First-principles data

crystal, space group, theory, refractive index at long wavelengths, electronic permittivity, refractive index at 589 nm, birefringence at long wavelengths, birefringence at 589 nm, Abbe number
monoclinic Rb2NaGaI4, No. 10, r²SCAN+rVV10 shifted to the HSE06 gap, 1.93, 3.74, 2.01, 0.025, 0.031, 16